DFT results

LDA predicts that monoclinic Al2HF5 [C2, no. 5] (remark: doubtful: it includes the strain energy of another functional's geometry) has a mixing enthalpy with respect to R-3c AlH3 and R-3c AlF3 of 22.66 meV/atom.